With HSE06, we obtain for interstitial H in the near-interface region of the Al2O3/Al0.25Ga0.75N(0001) system (4.6 Å into the Al0.25Ga0.75N from interface 1, the Ga face, (0001), of Al0.25Ga0.75N against Al2O3, bonded to 1 N at charge +1, bonded to 1 Al + 2 Ga at charge -1) (remark: one site in one model; its depth differs with its charge; this method missed its lab check) a Fermi level position above the Al0.25Ga0.75N VBM where the stable charge state changes between +1 and -1 of 2.94 eV, a depth of the (+1/-1) level below the Al0.25Ga0.75N conduction band minimum of 0.77 eV, a thermodynamic charge-state transition energy (+1/-1) measured from the valence band top of amorphous Al2O3 of 3.15 eV and an EC − Et (+1/-1, a-Al2O3) of 2.29 eV.

Calculations on an N vacancy near the interface of Si3N4 on the polar faces of Al0.25Ga0.75N (1.4 Å into the amorphous Si3N4 from interface 2, the N face, (000-1), of Al0.25Ga0.75N against Si3N4, at a site bonded to 3 Si) with HSE06 (remark: one site in one model; a metastable level; not converged with the cell's size; this method missed its lab check) yield a Fermi level position above the Al0.25Ga0.75N VBM where the stable charge state changes between 0 and -1 of 2.41 eV, a depth of the (0/-1) level below the Al0.25Ga0.75N conduction band minimum of 1.31 eV, a thermodynamic charge-state transition energy (0/-1) measured from the valence band top of amorphous Si3N4 of 1.86 eV and an EC − Et (0/-1, a-Si3N4) of 2.58 eV.